{"compound": "zinc-blende beryllium sulfide", "measured": "band gap = 5.5 eV", "method": "PBEsol", "calculated band gap [eV]": 2.91}
{"compound": "CdIn2SnO6", "space_group": "#146", "method": "MS1", "hole mass (harmonic mean over directions) [m_e]": 1.877}
{"compound": "Zr2GaN", "space_group": "R-3m", "method": "PBEsol+SOC", "density of states within about 0.2 eV of the Fermi level [states/eV per atom]": 0.393}
{"compound": "GaInAsBi", "space_group": "P3m1", "method": "r²SCAN", "energy of formation [eV/atom]": -0.18}
{"compound": "Pb2CdSnTe4", "space_group": "#160", "method": "WC", "remark": "doubtful: it includes the strain energy of another functional's geometry", "energy of formation [eV/atom]": -0.31}
{"compound": "HfTi2Se6", "space_group": "#148", "method": "rVV10", "remark": "without LO-TO splitting", "top optical phonon [cm-1]": 255}
{"compound": "cesium lithium sulfate", "space_group": "#216", "method": "vdW-DF2", "Poisson's ratio (Hill average)": 0.273, "longitudinal speed of sound in a polycrystal [km/s]": 4.690, "transverse speed of sound in a polycrystal [km/s]": 2.622, "elastic Debye temperature [K]": 333.6}
{"compound": "K4HClBr2", "space_group": "#10", "system": "biaxial ε∥ = +1.5%, (001) plane", "method": "PBEsol+D3", "energy relative to the unstrained cell [meV/atom]": 0.472, "mean in-plane stress, positive in tension [GPa]": 0.326}